First-principles data

Q: What does r2SCAN+rVV10 give for Hf-alloyed SrTiO$_{3}$ perovskite with 1 Hf on the Ti sublattice per 8 formula units (at equilibrium lattice parameters) (remark: not checked against measurements)?
A: The energy relative to 0.875 perovskite SrTiO3 + 0.125 perovskite SrHfO3 is 37.5 meV per formula unit.

Task: estimate the r²SCAN result for interstitial O at the L1_2 Al$_{3}$Sc Σ5 (210)[001] symmetric tilt grain boundary (0.89 at/nm² of solute) (remark: not checked against measurements).
Answer: segregation energy from the same sort of site in bulk Al3Sc (negative if bound) (most stable site) -0.72 eV

Task: estimate the r²SCAN result for vacancy-trapped oxygen in Ti (space group P6$_{3}$/mmc) (O coordinated by 5 Ti, vacancy formation energy included, O from H$_{2}$O releasing H$_{2}$) (remark: not checked against measurements; a site further from the vacancy may bind it more).
Answer: solution energy (without zero-point energy) -1.21 eV and solution energy (with zero-point energy) -1.43 eV

Q: What does PBEsol give for the antipolar Pbca phase of ZrO$_{2}$ with 6.25% Ge substitution on the cation sublattice (in-plane lattice fixed to the polar phase's (001) plane at +2% biaxial strain, most stable orientation of this phase, one Zr$_{30}$Ge$_{2}$O$_{64}$ special quasirandom structure) (remark: not checked against measurements)?
A: The energy relative to the polar Pca21 film is 31.3 meV per formula unit.

Q: What does HISS give for a gallium-site vacancy (VGa) in hexagonal GaN (spin-polarized, total moment 2 μB at charge state -1 and 1 μB at charge state -2)?
A: The mass-weighted displacement ΔQ between the charge states (-1/-2) is 1.74 amu^½ Å and the largest displacement of an atom between the charge states (-1/-2) is 0.11 Å.

Q: What does HSE06 give for an oxygen–vacancy defect pair (OC–VC) in 3C-SiC (space group F-43m) (3C polytype, charge +1, spin 1/2, about Cs symmetry, nucleus: Si with 3 C at 1.87 to 1.91 Å and 1 Si at 2.63 Å, with the most spin, mean of 2 alike) (remark: the isotropic part lacks core polarization)?
A: The principal ²⁹Si hyperfine value (smallest in size) is -187 MHz, the principal ²⁹Si hyperfine value (middle in size) is -190 MHz and the principal ²⁹Si hyperfine value (largest in size) is -277 MHz.

Task: estimate the one-shot HSE06 on r2SCAN+rVV10 orbitals and geometries result for a free-standing (011) slab of polar orthorhombic (Pca21) Hf$_{0.5}$Zr$_{0.5}$O$_{2}$ with 8 cation layers (polar axis c, Hf and Zr in alternate planes, at -1.5% biaxial strain, bare, faces named by its polarization as cut) (remark: not checked against measurements).
Answer: energy of the equally strained crystal that it was cut from relative to the bulk monoclinic (P21/c) phase without strain 83.9 meV per cation

Task: estimate the PBEsol result for Ga-doped rutile TiO$_{2}$ with 2 Ga replacing Ti and 1 O vacancy per 8 formula units (lowest-energy config. found, (110) film strained to match MoO$_{2}$, s.g. P1, ideal rutile axes a ≤ b, monodomain, 0 K, const. strain) (remark: the same calculation in r2SCAN+rVV10 missed its lab check; for one orientation of the dopants; the cell is polar, so this may be a frozen ferroelectric's response; undoped rutile TiO2 comes out much too soft).
Answer: permittivity between fields of ±1 MV/cm (normal to the film) 36.7, polarization induced by 1 MV/cm (normal to the film, in the stiffer sense) 3.15 μC/cm² and energy density stored at 1 MV/cm (normal to the film, in the stiffer sense) 1.58 J/cm³

Task: estimate the r²SCAN result for O at the Σ9 symmetric tilt GB in fcc Rh with boundary plane (221) and tilt axis [1-10] (interstitial dopant, areal concentration 2.31×10¹⁸ m⁻²).
Answer: shortest O-Rh distance 2.03 Å, Bader charge of the O solute -0.88 e and expansion normal to the boundary, relative to the clean one 0.12 Å

Task: estimate the PBEsol on r2SCAN geometries result for a single interstitial Hf atom in a-TaN (atom relaxed after insertion at the largest voids, unweighted mean over sites) (remark: the same calculation in r2SCAN missed its lab check; a learned potential made the glass; single hops understate the barrier to diffusion).
Answer: barrier of the easiest single hop 2.30 eV and solution energy at the easiest hop's saddle (against bulk Hf) 0.96 eV

Task: estimate the scalar-relativistic ωB97M-V result for an isolated Pd⁰–W⁰ atom pair (most stable electronic state found, E = 0 for the dissociated atoms) (remark: not checked against measurements; lacks spin-orbit coupling, which matters here).
Answer: interaction energy (1.8 Å apart) 3.211 eV, interaction energy (2 Å apart) -0.139 eV and interaction energy (2.2 Å apart) -1.355 eV

Q: What does HSE06 on r2SCAN geometries give for an In atom (neighbours O at 2.08, 2.09, 2.15, 2.20 and 2.32 Å; nearest metal Zn at 2.99 Å; 4.6 Å from the defect) at an O vacancy (charge +1; the missing O was bonded to 2 In and 2 Zn; nearest metals In at 1.8 Å, Zn at 1.8 Å, Zn at 2.4 Å, In at 2.4 Å and Zn at 3.7 Å) in amorphous In-Ga-Zn-O (In:Ga:Zn = 2:1:3) (remark: a learned potential made the glass; it may ionize in a larger cell; this form is never the stable one in HSE06)?
A: The net s spin on the atom (in its PAW sphere) is 0.005 electrons, the net p spin on the atom (in its PAW sphere) is 0.002 electrons and the net d spin on the atom (in its PAW sphere) is 0.001 electrons.

Q: What does ωB97X-D3(BJ) give for the AlF$_{3}$·CH$_{3}$CH(CH$_{3}$)OH adduct preceding gas-phase protolysis to Al(CH$_{3}$CH(CH$_{3}$)O)F$_{2}$ and HF (spin-zero state)?
A: The H-F distance (bond that the reaction forms) is 2.55 Å and the H-F Mayer bond order (bond that the reaction forms) is 0.00.

Task: estimate the HSE06 on r2SCAN+rVV10 geometries result for polar orthorhombic (Pca21) HfO2 with N on 3.12% of the anion sites and compensating vacancies on 1.56% of the O sites (stress-free, Hf32O61N2 cell, lowest unconstrained path found for polarization reversal in 32 formula units) (remark: not checked against measurements).
Answer: switching barrier 61.4 meV per formula unit

Task: estimate the r²SCAN result for Pd diffusion along the Σ5(310)[001] STGB in fcc Au (remark: this method missed its lab check).
Answer: migration barrier of the pair of substitutional Pd and a vacancy on Au sites (along [001]) 0.75 eV and migration barrier of the pair of substitutional Pd and a vacancy on Au sites (along [1-30]) 0.78 eV

Task: estimate the ωB97X-D3(BJ) result for gaseous Co(CO)(NO)⁺ (doublet, cation of: carbonyl(nitrosyl)cobalt).
Answer: Co-C distance 1.954 Å, Co-N distance 1.803 Å and C-Co-N angle 151 degrees